HfO<sub>2</sub>/crystalline Nb<sub>3</sub>Ru interface, with 4.5 interfacial O atoms per nm² by r2SCAN with HSE06 band edges (remark: a learned potential made the glass; doubtful) → Schottky barrier height for holes 3.776 eV
Sm<sub>2</sub>O<sub>2</sub>S(01-11) (P-3m1) grown on AgGaTe<sub>2</sub>(101) (I-42d) by r2SCAN+rVV10 with HSE06 band edges (remark: 4f levels left out) → VBO (Sm<sub>2</sub>O<sub>2</sub>S relative to AgGaTe<sub>2</sub>) -1.33 eV, CBO (Sm<sub>2</sub>O<sub>2</sub>S relative to AgGaTe<sub>2</sub>) 1.55 eV